DFT results

| Formula | Space group | Theory | Result |
|---|---|---|---|
| Cu3Ti2Ta2O12 | C2/m, monoclinic | r²SCAN | stiffness coefficient c46 0.0 GPa |
| YZr4N4 | I4/m, tetragonal | r²SCAN | stiffness coefficient c16 12.7 GPa |